TaNbRh6 (#123) | rSCAN (remark: doubtful: it includes the strain energy of another functional's geometry) | formation energy referenced to the Pm-3m phases of TaRh3 and NbRh3 0.735 meV per atom